r²SCAN run on Sr11CaV24O72 (Pm) finished: net magnetization = 0.00 μ_B/atom
vdW-DF3-opt2 run on AlAsTe (Pnma) finished: net magnetization = 0.00 μ_B/atom
r2SCANh run on Mg16Ta7NbN24 (Pm) finished: net magnetization = 0.00 μ_B/atom
r2SCAN+rVV10 run on AuGa15Bi8P8 (C2) finished: net magnetization = 0.00 μ_B/atom
r²SCAN run on Re3Pd (Pm-3m) finished: net magnetization = 0.00 μ_B/atom
GGA-PBEsol run on Zr3C2 (R-3m) finished: net magnetization = 0.00 μ_B/atom
r²SCAN run on Ba3Er2O5Cl2 (I4/mmm) (remark: 4f moments left out) finished: net magnetization = 0.00 μ_B/atom
HSE run on trigonal hafnium molybdate (P-3m1) finished: net magnetization = 0.00 μ_B/atom